Calculated properties

Formula & Space group & Method & Result \\
\hline
C10H10N2O6 & #14 & r2SCAN+rVV10 & splitting of the top two valence bands 0.32 eV \\
RbPbInCl6 & #163 & r2SCAN+rVV10 shifted to the HSE06 gap & n_o(589 nm) 1.81; refractive index for 589 nm light polarised parallel to the c-axis 1.76 \\